We ran rigid-ion Morse (force field) on Sr2TiSnO6 (space group I4/m) (remark: doubtful: the cell and its end members may not have kept one structure) and found that its energy of mixing from SrTiO3 and SrSnO3 in the I4/mcm structure is -0.933 meV/atom.